Calculated properties

ZrAgGe in I4/mmm, +1% uniaxial strain along [110], other dimensions held; GGA-PBEsol; mean NN distance: 2.724 angstrom; minimum first-shell coordination distance d_min of Ge: 2.715 angstrom; distance from germanium to the furthest atom in its first coordination sphere: 2.811 angstrom
PbHfO3 (lead hafnium oxide) in P4mm, #99; r²SCAN (remark: doubtful: it includes the strain energy of another functional's geometry); formation enthalpy: -2.74 eV/atom
MnTe2 (manganese ditelluride) in P6_3/mmc, #194; LDA (VWN) (remark: doubtful: it includes the strain energy of another functional's geometry); ΔE (vs. Pa-3 phase): -10.74 meV/atom
Li3AgH8N4 in I-4, #82, +1.5% biaxial strain parallel to (001); HSE06@PBE; calculated smallest direct gap: 3.534 eV
HfSnSe4 in Imma; SCAN; DOS within ~0.4 eV of EF: 0.214 states/eV per atom
CuAu4 in R-3m, #166; RPBE; DOS within ~0.2 eV of EF: 0.298 states/eV per atom
GaAl2P3 in Imm2; PBE0@PBE; calculated bandgap: 2.89 eV
PbCsBr2Cl in P4/mmm, #123; GW (G₀W₀@LDA); calculated bandgap: 2.76 eV [experiment: PbCsBr2Cl (phase not stated): band gap = 2.57 eV (polycrystal)]